{"formula": "Ge4Pb7Si", "sg": "P3m1, trigonal", "xc": "PET-OMat-S (machine-learned potential)", "C44 [GPa]": 5.71, "ν (Hill average)": 0.396, "aggregate compressional wave velocity V_P [km/s]": 2.468, "transverse elastic wave velocity in the polycrystal [km/s]": 1.022, "Debye temperature from elastic constants [K]": 106.4}
{"formula": "GdHO", "sg": "P4/nmm, tetragonal", "xc": "r2SCAN", "C44 [GPa]": 90.46, "largest single-site spin moment (m_max) [Bohr magnetons]": 6.927, "ν (Hill average)": 0.233, "aggregate compressional wave velocity V_P [km/s]": 5.525, "transverse elastic wave velocity in the polycrystal [km/s]": 3.259, "Debye temperature from elastic constants [K]": 479.0}
{"formula": "CaLa2O6Zr", "sg": "R3, rhombohedral", "xc": "MACE-MPA-0+D3(BJ) (machine-learned potential)", "C44 [GPa]": 50.61, "ν (Hill average)": 0.294, "aggregate compressional wave velocity V_P [km/s]": 5.705, "transverse elastic wave velocity in the polycrystal [km/s]": 3.079, "Debye temperature from elastic constants [K]": 413.5}
{"formula": "As2BaZr", "sg": "P63/mmc, hexagonal", "xc": "PET-OMat-S (machine-learned potential)", "C44 [GPa]": 48.95, "ν (Hill average)": 0.266, "aggregate compressional wave velocity V_P [km/s]": 4.329, "transverse elastic wave velocity in the polycrystal [km/s]": 2.443, "Debye temperature from elastic constants [K]": 269.1}
{"formula": "Cr2Ge2STe3", "sg": "R3m, rhombohedral", "xc": "SevenNet-0 (machine-learned potential)", "remark": "doubtful: it relaxed to a cell whose proportions differ from the given one's by over 8%", "C44 [GPa]": 26.07, "ν (Hill average)": 0.354, "aggregate compressional wave velocity V_P [km/s]": 3.888, "transverse elastic wave velocity in the polycrystal [km/s]": 1.846, "Debye temperature from elastic constants [K]": 216.8}
{"formula": "MgZr2Sn", "sg": "I4/mmm", "xc": "MACE-MPA-0 (machine-learned potential)", "C44 [GPa]": 75.03, "ν (Hill average)": 0.301, "aggregate compressional wave velocity V_P [km/s]": 4.987, "transverse elastic wave velocity in the polycrystal [km/s]": 2.660, "Debye temperature from elastic constants [K]": 317.4}
{"formula": "ScAgSe2", "sg": "P-421m", "xc": "PET-OMat-S (machine-learned potential)", "C44 [GPa]": 32.97, "ν (Hill average)": 0.291, "aggregate compressional wave velocity V_P [km/s]": 4.005, "transverse elastic wave velocity in the polycrystal [km/s]": 2.175, "Debye temperature from elastic constants [K]": 257.5}
{"formula": "LiTiRuSb", "sg": "F-43m", "xc": "optPBE-vdW", "C44 [GPa]": 77.81, "ν (Hill average)": 0.308, "aggregate compressional wave velocity V_P [km/s]": 5.380, "transverse elastic wave velocity in the polycrystal [km/s]": 2.835, "Debye temperature from elastic constants [K]": 377.8}